DFT results

| Crystal | Space group | System | Method | Density of states within about 0.2 eV of the Fermi level [states/eV per atom] |
|---|---|---|---|---|
| Pt2Al3 | P-3m1 | at 12 GPa | revTPSS | 0.167 |